DFT results

clean α-Al2O3(0001) surface, surface Al atom (bonded to H and 3 O; 0.7 Å above the adsorbate-free surface's top heavy atom) beside reacted SiH2I2 (split into SiH (on O), H (on Al) and 2 × I (on Al)), coverage 0.73 per nm²
functional: r2SCAN on r2SCAN+rVV10 geometries
remark: other products may be lower
Bader charge of Al (ground state): 2.41 e
Bader charge of Al (with the core hole, counting its charge): 2.74 e